Computed values

PET-OMAD-S+D3(BJ) (machine-learned potential) predicts that OsO2F4 (P61) (+1% biaxial strain in the (0001) plane) (remark: without LO-TO splitting) has a highest phonon wavenumber at q = 0 (without LO–TO splitting) of 1006 cm-1.

HSE predicts that CaCo2Sn2 (I4/mmm) (remark: without LO-TO splitting) has a highest phonon wavenumber at q = 0 (without LO–TO splitting) of 268 cm-1.

LDA predicts that CsNa5As2 (Immm) (remark: without LO-TO splitting) has a highest phonon wavenumber at q = 0 (without LO–TO splitting) of 253 cm-1.

PET-OMat-S (machine-learned potential) gives YPt2Ge2 (#129) (remark: without LO-TO splitting) a highest phonon wavenumber at q = 0 (without LO–TO splitting) of 255 cm-1.

PET-OMat-S (machine-learned potential) gives HfFe6Ge4Si2 (P6/mmm) (remark: without LO-TO splitting) a highest phonon wavenumber at q = 0 (without LO–TO splitting) of 420 cm-1.

r²SCAN gives Rb2MgHgF6 (#225) (remark: without LO-TO splitting) a highest phonon wavenumber at q = 0 (without LO–TO splitting) of 502 cm-1.

PET-OMat-S (machine-learned potential) gives HfTiW2C3 (#8) (remark: without LO-TO splitting) a highest phonon wavenumber at q = 0 (without LO–TO splitting) of 722 cm-1.

GGA-PBEsol predicts that AlIn2N3 (#36) (remark: without LO-TO splitting) has a highest phonon wavenumber at q = 0 (without LO–TO splitting) of 683 cm-1.